Calculated properties

rhombohedral PbSiAs2 (space group No. 160) by revTPSS -> density of electronic states g(E) within roughly 0.2 eV on either side of the Fermi level 0.448 states/eV per atom, avg. Fermi velocity vF 6.856 10⁵ m/s
tetragonal Pb2TiSnO6 (space group No. 123) by r²SCAN (remark: doubtful: it includes the strain energy of another functional's geometry) -> E_form -2.11 eV per atom
CaZn6O7 (space group Imm2) by rigid-ion Morse (force field) -> modulus of rigidity (Hill average) 28.52 GPa, VRH Young's modulus 79.86 GPa, Poisson's ratio from the Hill-averaged bulk and shear moduli 0.400, longitudinal sound speed in the polycrystalline material 5.724 km/s, transverse sound velocity vt of the polycrystalline aggregate 2.337 km/s, Debye temperature (elastic) 340.6 K
monoclinic ordered NaBiS1.5Te0.5 (space group No. 8), +0.8% uniaxial strain along [100] by PBE -> V/N 26.8 Å^3/atom